Computed values

1. bare rutile TiO2(110), recoil ejection of Ti from the surface, kick along the outward normal to the Ti atom, which has 5 Ti-O bonds to the surface and lies 1.44 Å below the highest atom, 1.15 nm² cell at 0 K, one trajectory after a recoil of 27.24 eV: r2SCAN molecular dynamics m(Ti) within the atomic spheres at t = 47.13 fs 2.12 μB, m(Ti) within the atomic spheres at t = 57.1 fs 2.26 μB, m(Ti) within the atomic spheres at t = 70.62 fs 2.30 μB, m(Ti) within the atomic spheres at t = 85.46 fs 2.31 μB